Simulation summary

At the r²SCAN level, the (20-1) gadolinium oxyorthosilicate surface in C2/c shows an ionization energy of 6.34 eV.

According to HSE06+D3, Sb4Se3 in Pnma has a computed least direct gap of 1.27 eV, a density of 5.92 g/cm³ and an energy above competing phases of 124 meV/atom.

According to r²SCAN+rVV10, AlMn3Nb2 in P63/mmc has a chroma C* of 3, a lightness L* of 80, a redness a* of 2, a yellowness b* of 2, a least plasma energy over polarisations of 1.32 eV and a ratio of the second-greatest to the greatest of the three principal plasma energies of 0.76.

According to r²SCAN+U, NiRbAsO4 in R-3 has a bulk modulus of 63 GPa.

According to r²SCAN, Cd2Mn3O8 in C2/m has a strength of the strongest infrared line of 2403 km/mol per formula unit, a strength per volume of all the infrared lines of 81.94 km/mol per Å³, a share of the strongest infrared line in the strength of all of 20 % and a highest vibration at Γ, without the longitudinal shift of 693 cm⁻¹.

At the Boltzmann equation in r²SCAN, with Ti's mass set to 91.2 level, W2TiO8 in C2/c (temperature: 300, mass of: Ti, mass: 91.2) shows a mean lattice thermal conductivity at 300 K by the Boltzmann equation in r2SCAN, with one element's mass changed of 2.45 W/(m K), a lattice thermal conductivity in its best direction at 300 K by the Boltzmann equation in r2SCAN, with one element's mass changed of 2.58 W/(m K), a lattice thermal conductivity in its worst direction at 300 K by the Boltzmann equation in r2SCAN, with one element's mass changed of 2.24 W/(m K), a ratio of the best direction's lattice thermal conductivity to the worst's at 300 K by the Boltzmann equation in r2SCAN, with one element's mass changed of 1.16, a mean lattice thermal conductivity with one isotope of each element at 300 K by the Boltzmann equation in r2SCAN, with one element's mass changed of 2.45 W/(m K) and a mean width of the phonons, as a share of their frequency, at 300 K by the Boltzmann equation in r2SCAN, with one element's mass changed of 3.25 %.

At the r²SCAN+rVV10 level, the (100) ZnHg2Se2S surface in Cmc21 shows an ionization energy of 5.84 eV.

According to HSE06, Zn7MgO8 in Cm has a formation energy of -1.69 eV per atom.

At the r²SCAN level, the (001) Co2LaB2 surface in I4/mmm (non-spin-polarized) shows a surface energy of 1.59 J/m².

At the r²SCAN level, AlFe3C in R-3m shows a shear modulus of 83 GPa and a Young's modulus of 212 GPa.

According to r²SCAN+rVV10, the (023) Pd13Ge2 surface in P-1 has a surface energy of 1.72 J/m².

At the r²SCAN+rVV10 level, SnZnLi2Te4 in I-42m shows a shear modulus of 13 GPa and a Young's modulus of 34 GPa.

According to r²SCAN+rVV10, HgGeTe in Imm2 has a magnetic moment of 0.00 μB per atom.

At the r²SCAN with independent particles and HSE06's gap, at 589 nm level, Hf3Sr2O8 in C2/m (gap: HSE06, wavelength: 589, thickness: 500) shows a refractive index at 589 nm, if that lies below the direct gap of 1.89 and a birefringence at 589 nm, if that lies below the direct gap of 0.080.

At the Boltzmann equation in r²SCAN, with Sr's mass set to 40.1 level, Sr3BO3P in P63/mmc (temperature: 300, mass of: Sr, mass: 40.1) shows a mean lattice thermal conductivity at 300 K by the Boltzmann equation in r2SCAN, with one element's mass changed of 4.24 W/(m K), a lattice thermal conductivity in its best direction at 300 K by the Boltzmann equation in r2SCAN, with one element's mass changed of 4.47 W/(m K), a lattice thermal conductivity in its worst direction at 300 K by the Boltzmann equation in r2SCAN, with one element's mass changed of 3.77 W/(m K), a ratio of the best direction's lattice thermal conductivity to the worst's at 300 K by the Boltzmann equation in r2SCAN, with one element's mass changed of 1.19, a mean lattice thermal conductivity with one isotope of each element at 300 K by the Boltzmann equation in r2SCAN, with one element's mass changed of 4.27 W/(m K) and a mean width of the phonons, as a share of their frequency, at 300 K by the Boltzmann equation in r2SCAN, with one element's mass changed of 1.47 %.

At the r²SCAN+U level, Fe5P4O16 in P-1 (remark: the magnetic order is undecided) shows a largest atomic moment of 3.93 μB, a magnetisation of 0.16 T and a lead of parallel spins over the best other order of -22 meV per magnetic atom.

According to r²SCAN+U, GaCuAg2O4 in P2/m has a volume of 11.8 Å³ per atom.

At the OFR2 level, CoMn3Si4 in R3 (remark: the magnetic order is undecided) shows a magnetic moment of 0.00 μB per atom.

At the HSE06 level, AlHg2CuS4 in I-42m shows a magnetic moment of 0.00 μB per atom.

According to Boltzmann equation in the hybrid HSE06, AgCuZnSnTe4 in I-4 (temperature: 300) has a mean lattice thermal conductivity at 300 K by the Boltzmann equation in HSE06 of 3.41 W/(m K), a lattice thermal conductivity in its worst direction at 300 K by the Boltzmann equation in HSE06 of 2.86 W/(m K), a ratio of the best direction's lattice thermal conductivity to the worst's at 300 K by the Boltzmann equation in HSE06 of 1.29, a mean width of the phonons, as a share of their frequency, at 300 K by the Boltzmann equation in HSE06 of 2.10 % and a share of the lattice thermal conductivity that is tunnelling between modes at 300 K by the Boltzmann equation in HSE06 of 2.00 %.

According to r²SCAN+DMFT at 600 K with no U on the anions, paramagnetic, from the conductivity under 0.5 eV, HfV2O6 in Pbcn (double counting: following, bands: r2scan, kelvin: 600, wavelength: 633) (remark: as a metal, which may be false) has a plasma energy of the conductivity under 0.5 eV by DMFT of 1.23 eV.

According to G0W0 from r²SCAN, SnZrSrBaO6 in F-43m has a complexity factor of the electrons by G0W0 of 1, an electron mass by G0W0, in the lightest direction of 0.35 mₑ, an electron mass by G0W0, in the heaviest direction of 0.35 mₑ, an assured complexity factor of the electrons by G0W0 of 1 and an assured density-of-states mass of the electrons by G0W0 of 0.34 mₑ.

According to r²SCAN, MgCdO2 in Pna21 (temperature: 300) has a lattice thermal conductivity along c at 300 K by the Boltzmann equation in r2SCAN of 12.00 W/(m K).

At the r²SCAN level, the (211) Sn5Sr3O12 surface in Ia-3d shows a surface energy of 0.60 J/m².

According to PBEsol, with independent particles, Sc3Zn2Al in Cmmm (gap: HSE06) has a thickness for an optical density of 3 at 193 nm of 39 nm, a film's refractive index n at 193 nm of 1.11 and a film's extinction coefficient k at 193 nm of 2.81.

At the HSE06 level, beta-tantalum oxynitride shows a static dielectric constant of 23.5.

According to Boltzmann equation in r²SCAN, Er2GeO5 in P21/c has a share of the lattice thermal conductivity that is tunnelling between modes at 300 K by the Boltzmann equation in r2SCAN of 10.35 %, a ratio of the best direction's lattice thermal conductivity to the worst's at 300 K by the Boltzmann equation in r2SCAN of 1.51, a lattice thermal conductivity in its worst direction at 300 K by the Boltzmann equation in r2SCAN of 3.02 W/(m K), a mean width of the phonons, as a share of their frequency, at 300 K by the Boltzmann equation in r2SCAN of 2.16 % and a mean lattice thermal conductivity in r2SCAN at 300 K of 3.84 W/(m K).

At the r²SCAN with the gap of HSE06, with independent particles level, SnHgK2Te4 in I-42m shows a highest principal long-wave refractive index of 3.04 and an energy of the single oscillator that stands for its dispersion of 3.6 eV.

At the r²SCAN level, CaB2C6 in Amm2 shows an electronic permittivity by r2SCAN of 10.94.

At the an optimally tuned hybrid with spin-orbit coupling level, Cu6As4S9 in P1 shows a computed band gap of 1.05 eV.

At the r²SCAN level, Nb3C2 in Fddd shows a width of the hyperbolic range of photon energy of 0.00 eV, a chroma C* of 2, a lightness L* of 77.2, a redness a* of 0.00, a yellowness b* of 2 and a least plasma energy over polarisations of 2.31 eV.

At the r²SCAN level, Heusler InAu2Y in Fm-3m shows a shear modulus of 24 GPa and a Young's modulus of 67 GPa.